DFT results

MnPd$_4$Cu$_4$, (110)-cut slab, roughly 11 angstroms thick, using the ordered phase's crystallographic axes; PBEsol; cell parameter a 3.801 angstrom; length of lattice vector b 11.11 angstrom; average nearest-neighbor distance 2.534 angstrom; vertical distance between the top and bottom atoms 9.126 angstrom
β-BaV$_2$P$_4$O$_{14}$, chlorine replacing oxygen (site 5 of 7), on 1 of 28 sublattice sites; PBEsol; cell parameter a 6.320 angstrom; length of lattice vector b 6.309 angstrom; cell length c 7.951 angstrom; average nearest-neighbor distance at the doped site 2.078 angstrom; volumetric strain based on volume per atom 3.467 %
Y$_2$Ir$_3$Zn (No. 166); r²SCAN; cell parameter a 5.497 angstrom; cell length c 12.19 angstrom
germanium(IV) sulfide (No. 122), antimony replacing germanium, on 1 of 16 sublattice sites; r²SCAN; cell parameter a 5.721 angstrom; cell length c 9.048 angstrom; ⟨d$_{NN}$⟩ (dopant site, 4-fold coordination) 2.507 angstrom; volumetric strain based on volume per atom 1.842 %
Ti$_6$CN$_2$O$_3$ (No. 12); r²SCAN; cell parameter a 13.22 angstrom; length of lattice vector b 3.014 angstrom; cell length c 6.069 angstrom; crystallographic density D$_x$ 5.308 g/cc; average nearest-neighbor distance 2.099 angstrom; lattice parameter β (conventional cell) 103.9 degrees
NbRuCu$_4$ (No. 216), palladium replacing ruthenium, with 12.5% palladium; r²SCAN; cell parameter a 6.721 angstrom; ⟨d$_{NN}$⟩ (dopant site, 16-fold coordination) 2.833 angstrom; volumetric strain based on volume per atom 0.312 %
CuTa2O6 (Immm), Sn substituting for Ta, 1 in 8; r²SCAN; cell parameter a 7.437 angstrom; length of lattice vector b 7.537 angstrom; cell length c 7.603 angstrom; ⟨d$_{NN}$⟩ (dopant site, 6-fold coordination) 2.051 angstrom; volumetric strain based on volume per atom 0.174 %
CuGa$_2$S$_3$Br (No. 1); r²SCAN; cell parameter a 3.699 angstrom; length of lattice vector b 6.512 angstrom; cell length c 6.635 angstrom; crystallographic density D$_x$ 4.157 g/cc; average nearest-neighbor distance 2.280 angstrom; average distance between Br and its 2 nearest neighbours 2.446 angstrom